DFT results

Formula & System & Theory & Remark & Isotropic ¹⁷⁷Hf hyperfine coupling a [MHz] & Axial ¹⁷⁷Hf hyperfine coupling b (A∥ = a + 2b) [MHz] \\
\hline
monoclinic HfO$_2$ & osmium substitutional on hafnium (Os$_{Hf}$), charge -3, spin 1/2, about C1 symmetry, nucleus: Hf with 7 O at 2.05 to 2.21 Å, 3.52 Å from the atom with the most spin, mean of 2 alike & PBEsol on HSE06 geometries & hardly checked against measurements for such a metal; this charge is never the stable one; the isotropic part lacks core polarization & 11.2 & 0.79 \\